We ran DFT-r2SCAN on a neutral Ga vacancy (site 1 of 4) in InGa2As3 (P3m1) (36-atom cell, from the pure elements) and found that its ΔE_f is 3.63 eV.